{"compound": "ZrMoN2", "space_group": "R-3m", "system": "+3.6% shear strain between [11-20] and [0001]", "method": "GGA-PBE", "density of states within about 0.2 eV of the Fermi level [states/eV per atom]": 0.548, "mean Fermi velocity [10⁵ m/s]": 4.719, "energy relative to the unstrained cell [meV/atom]": 8.564, "shear stress [GPa]": 6.839}
{"compound": "AuAg₂In", "space_group": "Fm3̄m", "system": "P = 3 GPa", "method": "GGA-PBE", "density of states within about 0.2 eV of the Fermi level [states/eV per atom]": 0.271, "mean Fermi velocity [10⁵ m/s]": 13.18}
{"compound": "MoReC₂S₂", "space_group": "P2/m", "method": "GGA-PBE", "density of states within about 0.2 eV of the Fermi level [states/eV per atom]": 0.393}
{"compound": "WPtSe4", "space_group": "P3m1", "method": "r²SCAN", "density of states within about 0.2 eV of the Fermi level [states/eV per atom]": 0.178}
{"compound": "ReFe₃N", "space_group": "Pm3̄m", "method": "rSCAN", "density of states within about 0.2 eV of the Fermi level [states/eV per atom]": 0.790, "spin polarisation near the Fermi level [%]": -35.74, "largest spin moment on one atom [μB]": 2.164}
{"compound": "K2VCS", "space_group": "P-6m2", "method": "BLYP", "density of states within about 0.2 eV of the Fermi level [states/eV per atom]": 0.724, "spin polarisation near the Fermi level [%]": 54.08, "largest spin moment on one atom [μB]": 1.663}
{"compound": "Na₃SbAs₂Cl₂", "space_group": "Fmm2", "system": "P = 3 GPa", "method": "WC", "density of states within about 0.2 eV of the Fermi level [states/eV per atom]": 0.359}
{"compound": "IrCo₂Ni", "space_group": "P6̄m2", "system": "lattice fixed to that of FeCo₂Ni", "method": "WC", "density of states within about 0.2 eV of the Fermi level [states/eV per atom]": 1.189, "mean Fermi velocity [10⁵ m/s]": 2.965, "spin polarisation near the Fermi level [%]": -23.55, "largest spin moment on one atom [μB]": 1.682}
{"compound": "Ta₄Nb₂N₃", "space_group": "Cm", "system": "(001) biaxial strain, ε = -1%", "method": "GGA-PBEsol", "density of states within about 0.2 eV of the Fermi level [states/eV per atom]": 0.357, "mean in-plane stress, positive in tension [GPa]": -4.709}
{"compound": "mercury", "space_group": "P6/mmm", "system": "-1.6% uniaxial deformation along [0001]", "method": "WC", "remark": "doubtful", "density of states within about 0.2 eV of the Fermi level [states/eV per atom]": 0.180}
{"compound": "MgCoO₂", "space_group": "P4/mmm", "method": "SCAN", "density of states within about 0.2 eV of the Fermi level [states/eV per atom]": 0.335, "mean Fermi velocity [10⁵ m/s]": 3.531, "spin polarisation near the Fermi level [%]": -73.10, "largest spin moment on one atom [μB]": 1.139}
{"compound": "SiGe₇", "space_group": "Cm", "system": "(010) biaxial strain, ε = -2%", "method": "GFN1-xTB (tight binding)", "density of states within about 0.2 eV of the Fermi level [states/eV per atom]": 0.068, "energy relative to the unstrained cell [meV/atom]": 7.898, "mean in-plane stress, positive in tension [GPa]": -2.510}